O₂₀RuSb₁₂ (#197) by r2SCAN → interband spacing to the next-higher band at the electron band edge 0.23 eV, minimum VB1–VB2 splitting over states near the VBM 0.00 eV, effective hole mass mh* along the direction of smallest mass 6.39 m₀, effective hole mass mh* along the direction of largest mass 6.39 m₀, depth of the highest opposite-spin valence state below the valence band maximum 0.00 eV, separation ΔE between the top valence band and the next lower band at the hole band edge 0.11 eV
Sc2OI3 (C2/m), (20-1) surface by r2SCAN+rVV10 → E_surf 0.13 J/m^2